Simulation summary

compound  symmetry  case  method  remark  result
reaction CH3C(O)CC(CH2)O* + O* → CH3C(O)CC(CH)O* + OH* on the Mo(110) surface  -  -  RPBE//rev-vdW-DF2  not checked against measurements  ΔE_rxn (species adsorbed separately) 1.10 eV
vacancy-compensated Yb-doped HfO2 (monoclinic, P21/c) with 12.5% Yb on cation sites and 3.12% vacancies on O sites  -  zero stress, one Hf28Yb4O62 special quasirandom structure (SQS)  r2SCAN+rVV10  -  mean static dielectric constant at fixed strain 16.4; minimum principal value of the static relative permittivity tensor at fixed strain 14.0; intermediate principal clamped static permittivity ε^S 17.0; largest principal static εr at constant strain 18.4
InCl3 adsorption on Si(100)-2×1 with a single Cl on each atom of every dimer  -  molecular adsorption, coverage 0.85 nm⁻²  r2SCAN+rVV10  -  Q_Bader(adsorbate), net -0.04 e; vacuum level shift ΔE_vac due to adsorption 0.59 eV
bare W(110) versus amorphous Si3N4 with 4.3 NH2 and 4.3 NH per nm²  -  initial uptake of bis(cyclopentadienyl)dimethylhafnium after the inhibitor trimethoxy(propyl)silane (100 Pa; a layer with a one-molecule gap in each cell wherever it stays), precursor at 10 Pa  transition-state theory on rev-vdW-DF2//r2SCAN+rVV10 (no better than guessing on published processes)  this method missed its lab check on sticking probabilities; first steps on ideal surfaces, not a film's selectivity; one patch of a glass that a learned potential made; the limits are for a further step that takes 1 s or no time; the slab has a lower form; this approach missed its lab check on selectivity  lower limit of the common logarithm of the W(110)-to-Si3N4 uptake-rate ratio at 150 °C 0.0; upper estimate of log10 of the uptake rate on W(110) relative to Si3N4 at 150 °C 9.5
Pd2Al3  P-3m1  randomly placed Al vacancies, 6.0 per 100 lattice sites, or 10% of the Al sites  PBEsol  -  typical Pd–Pd nearest-neighbor distance 2.87 Å; typical distance d(Pd–Al) to the closest Al atom 2.51 Å; typical Al–Al nearest-neighbor distance 2.83 Å
polar o-Hf0.5Zr0.5O2 with 9.38% of the cations replaced by Pb and 4.69% of the O sites left vacant as compensation  -  stress-free, single Zr15Hf14Pb3O61 special quasirandom structure, collective polarization reversal through the Pbcm intermediate with oxygen crossing the cation planes  PBEsol  not checked against measurements  polarization switching barrier 116.2 meV per formula unit; end-point energy difference of the switching path (final minus initial) at fixed dopant arrangement 1.9 meV per formula unit; half the switched polarization along c 62.1 μC cm⁻²
beta-trisilicon tetranitride  P63/m  phosphorus-on-silicon substitution next to a carbon-on-silicon substitution, charge 0, spin 1/2, about C1 symmetry, nucleus: Si with 4 N at 1.75 to 1.78 Å, 2.99 Å from the atom with the most spin  r2SCAN on HSE06 geometries  -  spin density integrated over the atom's Voronoi cell 0.025 electrons
(100)-oriented β-ZrF4 surface  -  reaction Zr* + 4 F* → Zr vacancy + ZrF4(g) at a top Zr atom (originally bonded to 6 F), surface unit cell of 1.54 nm²  HSE06-D3(BJ)//r2SCAN+rVV10  not checked against measurements  energy required for desorption of the etch product 3.10 eV
3C polytype of SiC (F-43m) with tin substituting for 6.25% of the carbon at a dopant density of 3.0×10²¹ cm⁻³  -  periodically repeated neutral dopants, lattice constants fixed at the undoped r2SCAN values, no SOC  HSE06 on r2SCAN geometries  not checked against measurements  conduction band velocity normalized to the undoped band's at the level one electron per dopant would reach (corrected for the dopant array's band folding) 1.01; retained spectral weight (unfolded conduction band, at the level for 1 electron/dopant) 79 %; fraction of conduction-band weight on tin at the level one electron per dopant would fill to 8.8 %; fraction of the conduction band on the replaced host atom prior to doping, at the filling level for one electron per dopant 1.5 %
silicon nitride Si-N scission by OH⁻ with N(CH3)4⁺ (aqueous, cluster model SiF3-NHSiH3)  -  associative reaction path, 1 M etchant as a preformed complex, 3 added explicit waters  PBE0-D3(BJ)/SMD//B3LYP-D4  this method missed its lab check  Gibbs energy ΔG of the post-reactive complex relative to the reactants at infinite separation (25 °C) -94.5 kJ/mol
the gas-phase dissociative electron attachment e⁻ + InCl3(NH3) → InCl2(NH3) + Cl⁻  -  -  r2SCAN-D4//ωB97X-D3(BJ)  not checked against measurements  thermochemical onset at 0 K 0.36 eV
amorphous SiO2 with 4.1 OH per nm²  -  N atom (in C2H6NSi; bonded to 2 C and Si; accepting an H bond from O) of the adsorbed product of the step O-SiH(NMe2)2* → O-SiH(NMeCH2)* + HNMe2 (earlier: SiH(NMe2)3 binds at O-H and loses NMe2 as HNMe2), coverage 0.69 per nm²  HSE06 ΔSCF on r2SCAN+rVV10 geometries  its lab check passed, but had no case like this; one small patch, and a learned potential made the glass; the surface is metastable, as it has a lower form; the product may have lower forms  N 1s XPS binding energy referred to the vacuum level of the surface before adsorption and calibrated to a single measured peak 404.62 eV
bilayer of a-HfO2 on top of a-Al2O3  -  Hf atom (bonded to 6 O at 2.02 to 2.54 Å; 2.1 Å from the defect's centre; 4.7 Å into the amorphous HfO2 from the interface) at an O vacancy (charge +1; spin moment 1 μB; 3.1 Å into the amorphous HfO2 from the interface) in a stack  r2SCAN ΔSCF on HSE06 geometries  atoms' shifts narrowly missed their lab check; one small model of the interface; the mean of any spin-split line; includes a move of the unpaired electrons, which photoemission may not show; the frozen core made Hf's shifts 21% too large in test molecules  Hf 4f BE shift vs. the same atom without the defect 0.27 eV
amorphous In-Ga oxide (In:Ga = 1:1)  -  In atom (neighbours O at 2.00, 2.05 and 2.14 Å; H at 1.71 Å; nearest metal In at 3.19 Å; 1.71 Å from the defect) at interstitial H (charge -1; as H on metal; nearest metals In at 1.7 Å, In at 2.0 Å, Ga at 3.2 Å, Ga at 3.5 Å and In at 3.5 Å)  r2SCAN ΔSCF  not checked against measurements; a learned potential made the glass; usually not the lowest form at this charge; includes a lasting rearrangement of the glass; without the cell's charged background, about 0.2 eV higher per unit of positive charge  In 3d XPS binding energy shift vs. the mean over In atoms in the defect-free film -0.02 eV
gas-phase dissociation In(OMe)3 → In(OMe)2 + OCH3  -  -  ωB97M-V//ωB97X-D3(BJ)  not checked against measurements  bond dissociation energy at 0 K 2.79 eV
W  Im-3m  Cl on W's site  r2SCAN  -  point-defect relaxation volume from a 216-site supercell calculation 0.8 Å³; separation between the defect atom and its nearest W neighbour 2.47 Å; off-center displacement of the Cl defect atom 0.55 Å; Q_Bader(Cl), defect atom -0.79 e